First-principles data

crystal, case, theory, remark, result
gaseous Al(NH3), name: amminealuminium, CCSD(T)//ωB97X-D3(BJ), not checked against measurements, anion VDE (anion is a weakly bound complex of fragments) 0.58 eV
H-free amorphous silicon oxycarbide with 9 at.% C (Si₄₂C₁₀O₆₄ model), "reaction Si-C + HF → Si-F + H-C of one molecule with one Si-C bond, at one 1.98 Å bond picked for a low product, with the attacked Si bonded to 3 O and 1 C, and the leaving C to 4 Si at angles of 108°, 108° and 120° to the bond", transition-state theory on r2SCAN+rVV10, not checked against measurements; the glass is a bond-switching model; may be several orders of magnitude too high; no tunnelling or back reaction, "log10 of the rate constant in s⁻¹ from the pre-reaction complex at 25 °C -20.9; lg r at 25 °C (reaction frequency r per bond in s⁻¹, gas uptake equilibrated at 1 bar) -20.9"
"InGaZnO₄ (amorphous, low density, 5.53 g/cm³)", "O atom (bonded to 1 Ga and 2 Zn; 3.42 Å from the defect) at interstitial H (charge +1; as a hydroxyl; nearest metals In at 2.6 Å, Zn at 2.7 Å, In at 2.8 Å, Ga at 3.0 Å and In at 3.1 Å)", r²SCAN, such values missed their lab check; a learned potential made the glass, nuclear quadrupole coupling constant C_Q of ¹⁷O 3.74 MHz; asymmetry parameter of the nuclear quadrupole interaction 0.48
dissociative electron attachment to gas-phase GaH₃(OH₂) yielding H⁻ and GaH₂(OH₂), -, r2SCAN-D4//ωB97X-D3(BJ), not checked against measurements, thermodynamic threshold energy at 0 K 2.72 eV